amorphous gallium zinc oxide with an atomic Ga:Zn ratio of 5:1, H atom (of a hydroxyl; nearest O at 0.979 and 1.90 Å; its O has Ga at 1.82 Å (which has 4 O), Ga at 1.97 Å (6 O)) at interstitial H (charge +1; as a hydroxyl; nearest metals Ga at 2.3 Å, Ga at 2.4 Å, Ga at 2.5 Å, Ga at 2.5 Å and Ga at 3.1 Å)
functional: LAK on r2SCAN geometries
remark: such values missed their lab check, which had only other elements; a learned potential made the glass
²H quadrupole coupling constant C_Q: 0.240 MHz
EFG tensor asymmetry: 0.11

amorphous indium gallium oxide with an atomic In:Ga ratio of 1:1, H atom (of a hydroxyl; nearest O at 0.975 and 1.88 Å; its O has In at 2.18 Å (which has 6 O), In at 2.24 Å (6 O), In at 2.61 Å (5 O)) at interstitial H (charge -1; as a hydroxyl; nearest metals In at 2.4 Å, In at 2.5 Å, Ga at 2.8 Å, In at 2.9 Å and In at 3.0 Å)
functional: LAK on r2SCAN geometries
remark: such values missed their lab check, which had only other elements; a learned potential made the glass; it may ionize in a larger cell; metals trap two of the electrons, and in HSE06 such forms are almost never as stable as charge +1; includes a lasting rearrangement of the glass
²H quadrupole coupling constant C_Q: 0.266 MHz
EFG tensor asymmetry: 0.10

reduced-density amorphous InGaZnO$_{4}$ (ρ = 4.75 g cm⁻³), H atom (of a hydroxyl; nearest O at 0.981 and 2.00 Å; its O has Zn at 2.05 Å (which has 5 O), In at 2.21 Å (5 O), In at 2.37 Å (6 O)) at interstitial H (charge +1; as a hydroxyl; nearest metals In at 2.6 Å, In at 2.6 Å, Zn at 2.8 Å, In at 2.8 Å and Zn at 3.0 Å)
functional: HSE06 on r2SCAN geometries
remark: such values missed their lab check, which had only other elements; a learned potential made the glass
²H quadrupole coupling constant C_Q: 0.250 MHz
EFG tensor asymmetry: 0.06

amorphous oxide with a metal composition of In:Ga:Zn = 3:2:1, H atom (of a hydroxyl; nearest O at 1.028 and 1.47 Å; its O has Ga at 1.92 Å (which has 5 O), In at 2.26 Å (6 O), In at 2.54 Å (6 O)) at interstitial H (charge -1; as a hydroxyl; nearest metals Ga at 2.3 Å, Zn at 2.5 Å, Ga at 2.6 Å, In at 2.8 Å and In at 2.8 Å)
functional: LAK on r2SCAN geometries
remark: such values missed their lab check, which had only other elements; a learned potential made the glass; metals trap two of the electrons, and in HSE06 such forms are almost never as stable as charge +1; includes a lasting rearrangement of the glass
²H quadrupole coupling constant C_Q: 0.133 MHz
EFG tensor asymmetry: 0.07

amorphous indium zinc oxide with an atomic In:Zn ratio of 1:1, H atom (of a hydroxyl; nearest O at 0.971 and 2.27 Å; its O has In at 2.24 Å (which has 5 O), In at 2.31 Å (5 O), In at 2.52 Å (6 O)) at interstitial H (charge -1; as a hydroxyl; nearest metals In at 2.7 Å, In at 2.7 Å, In at 2.9 Å, In at 3.1 Å and Zn at 3.1 Å)
functional: HSE06 on r2SCAN geometries
remark: such values missed their lab check, which had only other elements; a learned potential made the glass; it may ionize in a larger cell; metals trap two of the electrons, and in HSE06 such forms are almost never as stable as charge +1; includes a lasting rearrangement of the glass
²H quadrupole coupling constant C_Q: 0.290 MHz
EFG tensor asymmetry: 0.04

am-Ga$_{2}$O$_{3}$, H atom (neighbours Ga at 1.57 Å (which has 3 O), Ga at 1.85 Å (4 O); nearest O at 2.31 and 2.39 Å) at interstitial H (charge -1; as H on metal; nearest metals Ga at 1.6 Å, Ga at 1.9 Å, Ga at 2.8 Å, Ga at 2.9 Å and Ga at 2.9 Å)
functional: DFT-r2SCAN
remark: such values missed their lab check, which had only other elements; a learned potential made the glass; usually not the lowest form at this charge
²H quadrupole coupling constant C_Q: 0.088 MHz
EFG tensor asymmetry: 0.13

amorphous oxide with a metal composition of In:Ga:Zn = 5:1:3, H atom (of a hydroxyl; nearest O at 1.010 and 1.67 Å; its O has Ga at 1.89 Å (which has 4 O), In at 2.16 Å (6 O)) at interstitial H (charge -1; as a hydroxyl; nearest metals Ga at 2.4 Å, Ga at 2.5 Å, In at 2.6 Å, Zn at 3.0 Å and In at 3.1 Å)
functional: HSE06 on r2SCAN geometries
remark: such values missed their lab check, which had only other elements; a learned potential made the glass; it may ionize in a larger cell; metals trap two of the electrons, and in HSE06 such forms are almost never as stable as charge +1; includes a lasting rearrangement of the glass
²H quadrupole coupling constant C_Q: 0.171 MHz
EFG tensor asymmetry: 0.14

amorphous oxide with a metal composition of In:Ga:Zn = 4:2:3, H atom (neighbours Zn at 1.63 Å (which has 3 O), In at 1.92 Å (5 O), In at 2.40 Å (5 O); nearest O at 2.30 and 2.65 Å) at interstitial H (charge -1; as H on metal; nearest metals Zn at 1.6 Å, In at 1.9 Å, In at 2.4 Å, In at 3.1 Å and In at 3.2 Å)
functional: LAK on r2SCAN geometries
remark: such values missed their lab check, which had only other elements; a learned potential made the glass; usually not the lowest form at this charge; includes a lasting rearrangement of the glass
²H quadrupole coupling constant C_Q: 0.076 MHz
EFG tensor asymmetry: 0.30

amorphous oxide with a metal composition of In:Ga:Zn = 5:1:6, H atom (neighbours Zn at 1.75 Å (which has 3 O), In at 1.89 Å (5 O); nearest O at 2.82 and 2.84 Å) at an O vacancy holding one H (charge +1; as H on metal; the missing O was bonded to 1 In, 1 Ga and 2 Zn; nearest metals Zn at 1.9 Å, In at 2.0 Å, Ga at 2.9 Å, Zn at 3.5 Å and Zn at 3.6 Å)
functional: LAK on r2SCAN geometries
remark: such values missed their lab check, which had only other elements; a learned potential made the glass; includes a lasting rearrangement of the glass
²H quadrupole coupling constant C_Q: 0.057 MHz
EFG tensor asymmetry: 0.27

amorphous oxide with a metal composition of In:Ga:Zn = 1:1:4, H atom (neighbours Zn at 1.66 Å (which has 3 O), Zn at 1.77 Å (3 O); nearest O at 2.65 and 2.78 Å) at an O vacancy holding two H (charge 0; as two H on metals; the missing O was bonded to 4 Zn; nearest metals Zn at 1.9 Å, Zn at 2.0 Å, Zn at 2.1 Å, Zn at 2.1 Å and Zn at 3.7 Å)
functional: HSE06 on r2SCAN geometries
remark: such values missed their lab check, which had only other elements; a learned potential made the glass; includes a lasting rearrangement of the glass
²H quadrupole coupling constant C_Q: 0.053 MHz
EFG tensor asymmetry: 0.47

amorphous In-Ga-Zn oxide (In:Ga:Zn = 1:2:1), H atom (of a hydroxyl; nearest O at 0.966 and 2.46 Å; its O has Ga at 1.88 Å (which has 4 O), Ga at 2.04 Å (5 O)) at interstitial H (charge -1; as a hydroxyl; nearest metals Ga at 2.5 Å, Ga at 2.6 Å, Ga at 2.9 Å, Ga at 3.0 Å and Zn at 3.2 Å)
functional: LAK on r2SCAN geometries
remark: such values missed their lab check, which had only other elements; a learned potential made the glass; metals trap two of the electrons, and in HSE06 such forms are almost never as stable as charge +1
²H quadrupole coupling constant C_Q: 0.296 MHz
EFG tensor asymmetry: 0.08

amorphous indium zinc oxide with an atomic In:Zn ratio of 1:5, H atom (neighbours Zn at 1.70 Å (which has 3 O), Zn at 1.98 Å (3 O), In at 2.11 Å (4 O); nearest O at 2.80 and 2.84 Å) at an O vacancy holding two H (charge +2; as one H on metal and a hydroxyl; the missing O was bonded to 1 In and 3 Zn; nearest metals Zn at 1.9 Å, Zn at 2.2 Å, In at 2.3 Å, Zn at 2.8 Å and Zn at 3.1 Å)
functional: LAK on r2SCAN geometries
remark: such values missed their lab check, which had only other elements; a learned potential made the glass
²H quadrupole coupling constant C_Q: 0.046 MHz
EFG tensor asymmetry: 0.55